Calculated properties

| formula | case | theory | remark | result |
|---|---|---|---|---|
| HF2⁻-induced splitting of the Si–Si linkage in SiH2F-SiH3 (a molecular model of silicon) in water with NH4⁺ present | associative route in 1 M pre-associated etchant with 3 extra explicit solvent waters | ωB97M-V/SMD//B3LYP-D4 | this method missed its lab check; the change with temperature is unreliable | Gibbs energy of activation at 80 °C taken as the largest increase from the reactants or any preceding minimum 81.0 kJ mol⁻¹; log10 of the pseudo-first-order Eyring rate constant per bond in s⁻¹ at 80 °C and 1 mol/L preassociated etchant 0.9 |
| decomposition of surface-bound N2O to surface-bound NO and N on Rh(111) with 9.9 coadsorbed O atoms per nm² | A = 1.01 nm² | harmonic transition-state theory on r2SCAN+rVV10//rev-vdW-DF2 | the same calculation in rev-vdW-DF2 missed its lab check on clean surfaces' barriers; the barrier may be far too high, as the path may not begin at the reactant's lowest pose; the layer rearranges into a higher form than its reference, and a lower one may exist; the search may have missed a lower arrangement of the layer; the saddle is mainly another motion than the bond's breaking; the slab's lower magnetic state isn't used | log₁₀ of the forward rate constant k_f (s⁻¹) at 200 °C -5.1; log₁₀ of the forward rate constant k_f (s⁻¹) at 300 °C -2.3; log₁₀ of the forward rate constant k_f (s⁻¹) at 400 °C -0.4; log10(reaction probability per collision from the gas) at 300 °C, site blocking by the layer ignored -14.1 |
| W(110) surface with an adatom | added W atom (originally bonded to 4 W) carrying 6 CO, cell area 1.77 nm² | r2SCAN+rVV10 | a state may be metastable | QTAIM charge of the W atom 1.55 e; total ligand charge by Bader partitioning -4.90 e; distance the W atom is displaced outwards 0.63 Å; d_min(W–surface) 2.83 Å; number of bonds anchoring the tungsten atom to the surface that remain 3 |
| adsorbed Ni atom on the Si-terminated NiSi2(111) surface precovered with 5.2 Cl atoms/nm² | A = 1.15 nm² | rev-vdW-DF2 | - | sum of net atomic Bader charges over the adsorbate -0.26 e; adsorbate-induced work function change -0.04 eV; harmonic ν_max of the adsorbate 218 cm^-1 |
| amorphous SiO2 with a surface OH density of 4.1 nm⁻² | band of the O-H stretch of hydrogen-bonded OH bonded to Si (one mode per cell) at the reacting site after the step O-H* + (O)2Hf(C5H5)(NMe2)* → (O)3Hf(C5H5)* + HNMe2 (earlier: HfCp(NMe2)3 binds at O-H and loses NMe2 as HNMe2, then the grafted group loses NMe2 as HNMe2 to another O-H), simulation cell of 1.5 nm² | DFT-PBEsol | such values missed their lab check in r2SCAN+rVV10; one small patch, and a learned potential made the glass; the product may have lower forms | harmonic wavenumber 3456 cm^-1 |
| supported Fe_5 cluster on a single layer of MoSe2 | most stable configuration found, no reaction with the surface | rev-vdW-DF2 | the same calculation in r2SCAN+rVV10 missed its lab check; a cluster changed between flat and heaped in this method; the flat form isn't level | E_b/n relative to isolated adatoms (positive = attractive) 1.03 eV; excess energy per atom relative to the bulk metal 2.15 eV; E_bind per atom, free-atom reference (positive = stable) 2.88 eV |
| hydroxylated monoclinic ZrO2 (001) facet with 7.5 μ-OH groups per nm² | surface O atom (bonded to 2 Zr, and to Ta of the adsorbate; 0.6 Å below the adsorbate-free surface's top heavy atom; one of 2 alike) beside the adsorbed product of the step O-H* + Ta(NtBu)(NEt2)3 → O-Ta(NtBu)(NEt2)2* + HNEt2, adsorbed at a surface density of 0.93 × 10¹⁴ per cm² | HSE06 ΔSCF on r2SCAN+rVV10 geometries | its lab check passed, but had no case like this; the product may have lower forms | O 1s BE (vs. E_vac of the adsorbate-free surface, one-point calibration to experiment) 534.68 eV; oxygen 1s core-electron binding energy shift (ΔCEBE) from the same level in the substrate -0.37 eV |
| H3PO4-induced splitting of Hf(OH)F2-OHf(OH)3 (HfO2 model cluster) at its Hf–O bond under aqueous conditions | plus 3 explicit H2O, etchant conc. 1 M, route beginning with attachment of the incoming group to the metal | LC-ωPBE-D3(BJ)/SMD//B3LYP-D4 | this method missed its lab check; no saddle was found, so a constrained structure stands in for it; in ωB97M-V/SMD it lies below a neighboring minimum, so is no barrier from that side; includes the metal's uptake of water; the metal may hold too few waters; forms with a further bridge, which can be much lower, were left out | G(TS3, Hf-O breaking) − ΣG(isolated reactants) at 25 °C -115.8 kJ mol⁻¹ |